First-principles data

According to r2SCAN, an O atom (bonded to 2 In and 1 Ga; 1.41 Å from the defect) at an O vacancy holding two H (charge +2; as one H on metal and a hydroxyl; the missing O was bonded to 3 In; nearest metals In at 2.0 Å, In at 2.1 Å, In at 2.3 Å, Zn at 3.1 Å and In at 3.2 Å) in InGaZnO₄ (amorphous) (remark: not checked against measurements; a learned potential made the glass; without the cell's charged background, about 0.2 eV higher per unit of positive charge; with the core hole its sign may differ) has an O 1s XPS binding energy shift (initial-state approximation) referenced to the mean of all O sites in the defect-free film of 0.18 eV and an initial-state oxygen 1s core-electron binding energy minus that of the same atom without the defect of 0.38 eV.